DFT results

DFT (r2SCAN) predicts that a neutral F vacancy (site 2 of 2) in RbPd2F5 (Imma) (32-atom cell, from the pure elements) has an energy of formation of 2.53 eV. DFT (r2SCAN) gives a neutral V_Ra center in RaB₂SnO₆ (R3̄) (pure-element reservoirs, 40-atom supercell) (remark: doubtful: the cell's symmetry or starting geometry may have kept it from a lower structure) an energy of formation of 11.24 eV.